{"compound": "Cd1 Cu2 Ge1 Se4", "space_group": "Aem2, no. 39", "method": "r2SCAN", "density [g/cm³]": 5.616, "mean distance to the nearest neighbour [Å]": 2.438, "lattice constant a [Å]": 8.091, "lattice constant b [Å]": 8.033, "lattice constant c [Å]": 11.43, "experiment": "Cd1 Cu2 Ge1 Se4 (α, stannite type, I-42m): density = 5.45 g/cm³"}
{"compound": "TiNi3Au2", "space_group": "Cmmm", "method": "r2SCAN", "density [g/cm³]": 12.69, "mean distance to the nearest neighbour [Å]": 2.588, "lattice constant a [Å]": 3.861, "lattice constant b [Å]": 11.71, "lattice constant c [Å]": 3.577, "mean distance from the Ni site to its 12 nearest neighbours [Å]": 2.676}
{"compound": "ordered Ba2.5Sr1.5CaZn", "space_group": "I4mm, no. 107", "system": "I4mm-ordered, unlike-pair fraction 47%", "method": "r2SCAN", "density [g/cm³]": 3.308, "mean distance to the nearest neighbour [Å]": 3.821, "lattice constant a [Å]": 5.913, "lattice constant c [Å]": 33.32}
{"compound": "Lu1 Na1 Te2", "space_group": "P-6m2, no. 187", "method": "r2SCAN", "density [g/cm³]": 6.156, "mean distance to the nearest neighbour [Å]": 3.051, "lattice constant a [Å]": 4.201, "lattice constant c [Å]": 31.99}
{"compound": "Rb2GeBr3Cl2I", "space_group": "Cm", "method": "PBEsol", "density [g/cm³]": 3.925, "mean distance to the nearest neighbour [Å]": 2.710, "lattice constant a [Å]": 10.35, "lattice constant b [Å]": 10.62, "lattice constant c [Å]": 7.325, "β of the conventional cell [°]": 134.3}
{"compound": "Co1 Fe1 Ti10", "space_group": "I4/mmm, no. 139", "method": "r2SCAN", "density [g/cm³]": 5.207, "mean distance to the nearest neighbour [Å]": 2.709, "lattice constant a [Å]": 4.176, "lattice constant c [Å]": 21.70, "mean distance from the Ti site to its first shell of neighbours [Å]": 2.943}
{"compound": "Al4 Ni3 Rh1", "space_group": "P4/mmm, no. 123", "method": "r2SCAN", "density [g/cm³]": 6.603, "mean distance to the nearest neighbour [Å]": 2.489, "lattice constant a [Å]": 5.800, "lattice constant c [Å]": 2.893, "mean distance from the Rh site to its 8 nearest neighbours [Å]": 2.550}
{"compound": "Ca2CdTe3", "space_group": "Immm", "method": "PBEsol", "density [g/cm³]": 5.297, "mean distance to the nearest neighbour [Å]": 3.068, "lattice constant a [Å]": 4.398, "lattice constant b [Å]": 6.243, "lattice constant c [Å]": 13.14, "mean distance from the Cd site to its 6 nearest neighbours [Å]": 3.058}
{"compound": "Ca2 Co1 O3", "space_group": "Immm, no. 71", "method": "PBEsol", "density [g/cm³]": 4.359, "mean distance to the nearest neighbour [Å]": 2.011, "lattice constant a [Å]": 3.284, "lattice constant b [Å]": 3.598, "lattice constant c [Å]": 12.06, "mean distance from the Co site to its 4 nearest neighbours [Å]": 1.860}
{"compound": "HgPbSe", "space_group": "P3m1", "method": "PBEsol", "density [g/cm³]": 9.513, "mean distance to the nearest neighbour [Å]": 2.964, "lattice constant c [Å]": 5.307, "mean distance from the Pb site to its 6 nearest neighbours [Å]": 3.050}
{"compound": "Cu5 Ta3", "space_group": "P4/mmm, no. 123", "method": "r2SCAN", "density [g/cm³]": 12.75, "mean distance to the nearest neighbour [Å]": 2.619, "lattice constant a [Å]": 2.764, "lattice constant c [Å]": 14.67, "mean distance from the Ta site to its first shell of neighbours [Å]": 2.847}
{"compound": "Y3Rh2LiIn3", "space_group": "P-62m", "method": "r2SCAN", "density [g/cm³]": 7.151, "mean distance to the nearest neighbour [Å]": 2.840, "lattice constant a [Å]": 7.649, "lattice constant c [Å]": 3.776, "mean distance from the Li site to its 9 nearest neighbours [Å]": 2.878}
{"compound": "Mn2 Sc1 Zn4", "space_group": "I4/mmm, no. 139", "method": "r2SCAN", "remark": "not the ground state; doubtful: two programs disagree under PBEsol", "density [g/cm³]": 6.353, "mean distance to the nearest neighbour [Å]": 2.579}
{"compound": "Bi1 In5 Se9", "space_group": "Cm, no. 8", "method": "r2SCAN+D3(BJ)", "density [g/cm³]": 6.282, "mean distance to the nearest neighbour [Å]": 2.689, "lattice constant a [Å]": 7.012, "lattice constant b [Å]": 11.87, "lattice constant c [Å]": 9.753, "β of the conventional cell [°]": 103.5}
{"compound": "Mo1 N2 Zn1", "space_group": "P-6m2, no. 187", "method": "r2SCAN", "density [g/cm³]": 7.866, "mean distance to the nearest neighbour [Å]": 2.096, "lattice constant a [Å]": 2.897, "lattice constant c [Å]": 22.00}
{"compound": "Sn3Zn3Se5Te", "space_group": "P3m1", "method": "PBEsol", "density [g/cm³]": 6.531, "mean distance to the nearest neighbour [Å]": 2.758, "lattice constant a [Å]": 3.984, "lattice constant c [Å]": 19.88, "mean distance from the Zn site to its 6 nearest neighbours [Å]": 2.720}
{"compound": "Ag1 Co2 Ti2", "space_group": "P4/mbm, no. 127", "method": "r2SCAN", "density [g/cm³]": 7.760, "mean distance to the nearest neighbour [Å]": 2.525, "lattice constant a [Å]": 6.942, "lattice constant c [Å]": 2.854, "mean distance from the Ti site to its 6 nearest neighbours [Å]": 2.489}
{"compound": "Au1 La2 Li1 O2 S2", "space_group": "P-4m2, no. 115", "method": "PBEsol", "density [g/cm³]": 6.910, "mean distance to the nearest neighbour [Å]": 2.442, "lattice constant a [Å]": 4.012, "lattice constant c [Å]": 8.626, "mean distance from the Au site to its 4 nearest neighbours [Å]": 2.531}
{"compound": "Lu2 Ni1 S4", "space_group": "Fd-3m, no. 227", "method": "PBEsol", "remark": "not the ground state", "density [g/cm³]": 6.121, "mean distance to the nearest neighbour [Å]": 2.366, "lattice constant a [Å]": 10.52, "mean distance from the Lu site to its 6 nearest neighbours [Å]": 2.644}
{"compound": "B5 In1 P1 Sb5", "space_group": "P3m1, no. 156", "method": "r2SCAN", "density [g/cm³]": 5.641, "mean distance to the nearest neighbour [Å]": 2.243, "lattice constant a [Å]": 3.565, "lattice constant c [Å]": 21.62, "mean distance from the B site to its 4 nearest neighbours [Å]": 2.207}
{"compound": "Sb4TeSe3Cl4", "space_group": "P3m1", "method": "HSE06+D3", "density [g/cm³]": 4.566, "mean distance to the nearest neighbour [Å]": 2.669, "lattice constant a [Å]": 8.136, "lattice constant c [Å]": 6.302, "mean distance from the Cl site to its 3 nearest neighbours [Å]": 2.908}
{"compound": "Cd1 O3 Ti1", "space_group": "Pmc2_1, no. 26", "method": "r2SCAN", "density [g/cm³]": 6.242, "mean distance to the nearest neighbour [Å]": 1.996, "lattice constant a [Å]": 7.638, "lattice constant b [Å]": 5.328, "lattice constant c [Å]": 5.446, "shortest distance from Cd to another atom [Å]": 2.246, "experiment": "Cd1 O3 Ti1 (orthorhombic, Pnma): density = 6.5 g/cm³ (298 K)"}
{"compound": "F3 H1", "space_group": "P2_1/m, no. 11", "method": "rev-vdW-DF2", "remark": "doubtful", "density [g/cm³]": 2.014, "mean distance to the nearest neighbour [Å]": 1.191, "lattice constant a [Å]": 3.481, "lattice constant b [Å]": 3.209}
{"compound": "Mn1 Te1", "space_group": "P4_2/mnm, no. 136", "method": "r2SCAN", "remark": "not the ground state", "density [g/cm³]": 4.464, "mean distance to the nearest neighbour [Å]": 2.747, "lattice constant a [Å]": 7.694, "lattice constant c [Å]": 4.589, "mean distance from the Mn site to its 4 nearest neighbours [Å]": 2.765, "experiment": "Mn1 Te1 (hexagonal, P63/mmc): density = 6 g/cm³ (298 K)"}
{"compound": "TaCo", "space_group": "P4/mmm", "method": "r2SCAN", "remark": "not the ground state", "density [g/cm³]": 13.73, "mean distance to the nearest neighbour [Å]": 2.661, "lattice constant a [Å]": 3.072, "lattice constant c [Å]": 3.074, "mean distance from the Co site to its 14 nearest neighbours [Å]": 2.837}
{"compound": "Al1 Au1 Ni2", "space_group": "P4/mmm, no. 123", "method": "PBEsol", "density [g/cm³]": 11.20, "mean distance to the nearest neighbour [Å]": 2.496, "lattice constant a [Å]": 2.911, "lattice constant c [Å]": 5.973, "mean distance from the Ni site to its 12 nearest neighbours [Å]": 2.646}
{"compound": "S1 Zn1", "space_group": "P6_3/mmc, no. 194", "method": "PBEsol", "density [g/cm³]": 4.214, "mean distance to the nearest neighbour [Å]": 2.280, "lattice constant a [Å]": 3.949, "lattice constant c [Å]": 5.685, "mean distance from the S site to its 3 nearest neighbours [Å]": 2.280, "experiment": "S1 Zn1 (phase not stated): density = 4.09 g/cm³ (298 K, CVD)"}
{"compound": "S10 Sn4 V1", "space_group": "P-3m1, no. 164", "method": "rVV10", "density [g/cm³]": 4.158, "mean distance to the nearest neighbour [Å]": 2.579, "lattice constant a [Å]": 3.678, "lattice constant c [Å]": 28.85, "mean distance from the S site to its 3 nearest neighbours [Å]": 2.579}
{"compound": "Hf3 Ta5", "space_group": "P4/mmm, no. 123", "method": "r2SCAN", "density [g/cm³]": 15.25, "mean distance to the nearest neighbour [Å]": 2.880, "lattice constant a [Å]": 3.382, "lattice constant c [Å]": 13.71, "mean distance from the Hf site to its 8 nearest neighbours [Å]": 3.004}
{"compound": "ordered Dy2Sn0.5Si0.5S", "space_group": "I-4m2, no. 119", "method": "PBEsol", "density [g/cm³]": 7.526, "mean distance to the nearest neighbour [Å]": 2.779, "lattice constant a [Å]": 5.768, "lattice constant c [Å]": 11.42, "mean distance from the Dy site to its 6 nearest neighbours [Å]": 2.876}
{"compound": "O7 S2 Zn1", "space_group": "P-1, no. 2", "method": "PBEsol", "density [g/cm³]": 2.958, "mean distance to the nearest neighbour [Å]": 1.530, "lattice constant a [Å]": 4.909, "lattice constant b [Å]": 6.902, "lattice constant c [Å]": 8.308, "mean distance from the Zn site to its 6 nearest neighbours [Å]": 2.066}
{"compound": "WAu2", "space_group": "P6/mmm", "method": "PBEsol", "density [g/cm³]": 19.33, "mean distance to the nearest neighbour [Å]": 2.673, "lattice constant a [Å]": 4.619, "lattice constant c [Å]": 2.686, "mean distance from the W site to its 14 nearest neighbours [Å]": 2.943}